Simulation summary

[r2SCAN] TiSiN2O (space group Cc), at 4 GPa: lattice constant a = 9.454 angstrom, unit cell dimension b = 5.683 angstrom, c = 5.000 angstrom, mass per unit volume = 2.966 g/cm³, avg. NN distance r_NN = 1.698 angstrom, distance from oxygen to the closest atom in its first coordination shell = 1.623 angstrom
[r2SCAN] Mg2YNbO6 (space group Cc): lattice constant a = 11.53 angstrom, unit cell dimension b = 7.910 angstrom, c = 6.095 angstrom, mass per unit volume = 4.187 g/cm³, avg. NN distance r_NN = 1.961 angstrom, lattice parameter β (conventional cell) = 111.3 deg